1. lead molybdenum oxide PbMoO₄ (P2₁/c, No. 14): r2SCAN+U magnetic moment 0.00 Bohr magnetons per atom
2. β-SeO₂: HSE06+D3 magnetic moment 0.00 Bohr magnetons per atom
3. GaSO₃Cl₂F (P1̄, No. 2): r2SCAN+rVV10 magnetic moment 0.00 Bohr magnetons per atom
4. silver bismuth indium sulfide Ag₂BiInS₄ (P2/c, No. 13): r²SCAN magnetic moment 0.00 Bohr magnetons per atom
5. intermetallic CsAu₃ (P6̄2m, No. 189): rev-vdW-DF2 magnetic moment 0.00 Bohr magnetons per atom
6. copper molybdenum oxide CuMo₂O₇ (P2/c, No. 13): r2SCAN+U magnetic moment 0.00 Bohr magnetons per atom
7. SiTe (P213): r2SCAN+rVV10 magnetic moment 0.00 Bohr magnetons per atom
8. barium strontium molybdenum oxide Ba₂SrMoO₆ (P2₁/c, No. 14): r2SCAN+U magnetic moment 0.00 Bohr magnetons per atom
9. YSb2O4Cl (P4212): r²SCAN magnetic moment 0.00 Bohr magnetons per atom
10. magnesium silver antimonide Mg₅Ag₂Sb₄ (I4̄, No. 82): r²SCAN magnetic moment 0.00 Bohr magnetons per atom
11. CuBe₁₈BSe₂₀ (P4̄2m, No. 111): HSE06 magnetic moment 0.00 Bohr magnetons per atom
12. calcium zinc oxide CaZn₃O₄ (Pmn2₁, No. 31): r²SCAN magnetic moment 0.00 Bohr magnetons per atom
13. lithium hafnium nitride Li₂Hf₃N₄ (R3̄m, No. 166): r²SCAN magnetic moment 0.00 Bohr magnetons per atom
14. W₂MoO₇F₂ (C2, No. 5): r²SCAN magnetic moment 0.00 Bohr magnetons per atom
15. intermetallic TiNb₄WSn₂ (P4̄m2, No. 115): r²SCAN magnetic moment 0.00 Bohr magnetons per atom
16. Pd6Te5Se (P-62m): r²SCAN magnetic moment 0.00 Bohr magnetons per atom
17. gamma-P3N5 (Imm2): r2SCAN+rVV10 magnetic moment 0.00 Bohr magnetons per atom
18. strontium calcium mercury silicide Sr₃CaHgSi (P2₁/m, No. 11): r²SCAN magnetic moment 0.00 Bohr magnetons per atom
19. Pb₂Bi₂SnTe₂Se₂S₂ (R3̄m, No. 166): HSE06+D3 magnetic moment 0.00 Bohr magnetons per atom
20. ordered Cd₀.₅Zn₀.₅S (R3m, No. 160): rev-vdW-DF2 magnetic moment 0.00 Bohr magnetons per atom
21. intermetallic YTc₂ (P4₁2₁2, No. 92): r²SCAN magnetic moment 0.00 Bohr magnetons per atom
22. CaICl (C2/m, No. 12): rev-vdW-DF2 magnetic moment 0.00 Bohr magnetons per atom
23. bismuth copper sulfide BiCuS (P1, No. 1): r²SCAN magnetic moment 0.00 Bohr magnetons per atom
24. nickel palladium oxide NiPdO₃ (C2/m, No. 12): r2SCAN+U magnetic moment 0.00 Bohr magnetons per atom